Calculated properties

When MgTe (space group No. 166) (temperature: 300) is calculated with derived from AMSET without the carriers' screening of phonons (r2SCAN's bands fitted to HSE06's, with spin-orbit coupling), and from the phonons' Boltzmann equation (r2SCAN+rVV10), the ZT_max (n-type, T = 900 K, κph scaled from 300 K) is 0.92.
When MgCo2O4 (space group P2/m) is calculated with r²SCAN, the κL along a at 300 K (BTE, r2SCAN) is 34.55 W/m·K, the lattice thermal cond. κ_latt ∥ b (T = 300 K, r2SCAN, Boltzmann eq.) is 46.86 W/m·K, the κL along c at 300 K (r2SCAN-BTE) is 15.39 W/m·K, the phonon mean free path at which the normalized cumulative κL reaches 0.5 (BTE with r2SCAN, T = 300 K) is 38.0 nm, the isotopically pure average lattice thermal conductivity at 300 K (r2SCAN, BTE) is 31.94 W/m·K and the proportion of heat-carrying phonon scattering due to four-phonon interactions in an r2SCAN BTE calculation at 300 K is 4.2 %.
When Sc5Tc3B4 (space group Pmmm) is calculated with r²SCAN, the crystal density is 5.68 g cm⁻³, the formation energy with respect to competing phases is 155 meV atom⁻¹, the cohesion energy is 5.74 eV/atom and the DOS(EF) is 0.72 per eV per atom.
When MgWO4 (space group No. 215) is calculated with r2SCAN+U, the E_f is -2.5 eV/atom. In experiments on MgWO4 (P2/c), the formation enthalpy is -1518.3 kJ/mol, or -2.6227 eV/atom (298 K, drop solution calorimetry).
When Cu2SiTe3 (space group No. 9) (temperature: 300) is calculated with r²SCAN, the κL along the highest-κ direction at 300 K (r2SCAN, BTE) is 6.72 W/m·K, the isotopically pure average lattice thermal conductivity at 300 K (r2SCAN, BTE) is 6.48 W/m·K, the proportion of heat-carrying phonon scattering due to four-phonon interactions in an r2SCAN BTE calculation at 300 K is 11.8 %, the phonon mean free path at which the normalized cumulative κL reaches 0.5 (BTE with r2SCAN, T = 300 K) is 126.2 nm, the κL along a at 300 K (BTE, r2SCAN) is 6.69 W/m·K and the lattice thermal cond. κ_latt ∥ b (T = 300 K, r2SCAN, Boltzmann eq.) is 6.25 W/m·K.
When Na2MgSiS4 (space group No. 121) is calculated with r2SCAN+rVV10, the magnetization M is 0.0 Bohr magnetons per atom.
When the (010) surface of Cu2Be13Te14 (space group Pm) is calculated with r2SCAN+rVV10 (remark: may be polar), the surface energy per unit area is 0.6 J m⁻².
When a (118)-oriented Na4Pd2O surface (space group No. 139) is calculated with r²SCAN (remark: perhaps lowered by a distortion), the surface energy per unit area is 0.5 J m⁻².
We ran Boltzmann equation in r2SCAN on CaTiV2O8 (space group No. 11) (temperature: 300) and found that its r2SCAN Boltzmann-equation mean phonon linewidth relative to frequency at 300 K is 9.26 %.
We ran r²SCAN on the (110) surface of LuMgAu2Sn2 (space group P-4m2) and found that its work function φ is 4.2 eV.
We ran r²SCAN on the (11-1) surface of Sr2YIrO6 (space group P21/c) and found that its surface energy per unit area is 1.2 J m⁻².
We ran r²SCAN on ZnCoRhO4 (space group No. 91) and found that its V/N is 10 A^3/atom.